Simulation summary

We ran r2SCAN+rVV10 on a loss peak (mostly the O-H stretch of weakly hydrogen-bonded OH bonded to Si) in the infrared difference spectrum (after less before, reacting groups only, field normal to the surface, 20 cm-1 line width) of the step O-H* + Si(nPr)(OMe)3 → O-Si(nPr)(OMe)2* + MeOH on hydroxylated α-cristobalite SiO<sub>2</sub>(101) (single silanols, 4.9 OH/nm²) (1.6 nm² per periodic cell) (remark: such values missed their lab check in r2SCAN+rVV10; the product may have lower forms) and found that its harmonic frequency ω is 3696 cm^-1.